Simulation summary

Nb self-diffusion along the Σ3 (111)[1-10] symmetric tilt grain boundary in bcc Nb by GGA-PBEsol (remark: the same calculation in r2SCAN missed its lab check; the interface's composition is only metastable; a lower structure of the clean boundary exists) => migration barrier of the Nb vacancy (along [1-10]) 0.29 eV, migration barrier of the Nb vacancy (along [11-2]) 0.29 eV, migration barrier of the Nb self-interstitial (along [1-10]) 1.11 eV, migration barrier of the Nb self-interstitial (along [11-2]) 1.11 eV